DFT results

monoclinic PtS2O8 in No. 12
functional: r²SCAN+rVV10
volume per atom: 12.6 A^3/atom